Simulation summary

Compound; Symmetry; Functional; Remark; Result
Ca4Au4BiSb3; P-43m; PBEsol; -; "DOS within ~0.4 eV of E_F 0.104 states/eV per atom; isotropic shear modulus μ (Hill approximation) 30.58 GPa; VRH Young's modulus 79.14 GPa; C11 101.2 GPa; C12 45.37 GPa; C44 32.51 GPa"
ZrNb2WS8; No. 156; HSE06+D3(BJ); doubtful: the cells may be in different spin or electronic states, so their differences needn't come from the stated change; DOS within ~0.4 eV of E_F 0.328 states/eV per atom
Hf2Pd3Pt3; No. 69; r²SCAN; -; "DOS within ~0.4 eV of E_F 0.249 states/eV per atom; highest zone-center phonon frequency of the computed cell 213.7 cm-1; mixing energy relative to HfPd3 and HfPt3 in the Pm-3m structure -28.95 meV atom⁻¹"
SrMg2Ag3; No. 191; optB86b-vdW; -; DOS within ~0.4 eV of E_F 0.462 states/eV per atom
SrZn2GeSi; No. 42; r2SCAN+SOC; -; DOS within ~0.4 eV of E_F 0.174 states/eV per atom
ZrMn2B4; No. 44; WC; -; "DOS within ~0.4 eV of E_F 0.504 states/eV per atom; spin polarisation in the vicinity of the Fermi level 25.33 %; maximum local spin moment 2.025 Bohr magnetons"
Y2Ru4Ge2AsP; No. 38; SOGGA; -; DOS within ~0.4 eV of E_F 0.410 states/eV per atom
FePd4Au; No. 47; PBEsol; -; "DOS within ~0.4 eV of E_F 0.942 states/eV per atom; spin polarisation in the vicinity of the Fermi level -23.77 %; maximum local spin moment 3.236 Bohr magnetons"
SbRuO3; No. 161; HSE06; doubtful: it relaxed to a cell whose proportions differ from the given one's by over 8%; "DOS within ~0.4 eV of E_F 0.325 states/eV per atom; highest zone-center phonon frequency of the computed cell 563.9 cm-1"
Pt3STe3Se2; No. 146; SCAN+rVV10; -; DOS within ~0.4 eV of E_F 0.286 states/eV per atom
ordered Zn0.5Cd0.5O; No. 187; LDA; -; DOS within ~0.4 eV of E_F 0.130 states/eV per atom
In7Pb2; No. 162; r²SCAN; -; "DOS within ~0.4 eV of E_F 0.443 states/eV per atom; highest zone-center phonon frequency of the computed cell 105.0 cm-1"
Ca2P; No. 166; rVV10; -; "DOS within ~0.4 eV of E_F 0.566 states/eV per atom; highest zone-center phonon frequency of the computed cell 284.1 cm-1"
La3Fe6Si2Ge; No. 12; r²SCAN; -; "DOS within ~0.4 eV of E_F 0.765 states/eV per atom; spin polarisation in the vicinity of the Fermi level -20.90 %; highest zone-center phonon frequency of the computed cell 386.1 cm-1; maximum local spin moment 2.250 Bohr magnetons; mixing energy relative to LaFe2Si and LaFe2Ge in the R-3m structure 0.384 meV atom⁻¹"
Cu2GeTe3 (copper germanium telluride); No. 157; PBEsol; -; "DOS within ~0.4 eV of E_F 0.462 states/eV per atom; isotropic shear modulus μ (Hill approximation) 9.45 GPa; VRH Young's modulus 26.85 GPa; C11 71.10 GPa; C12 58.75 GPa; C13 37.85 GPa"
HfV3B8; No. 191; WC; -; DOS within ~0.4 eV of E_F 0.353 states/eV per atom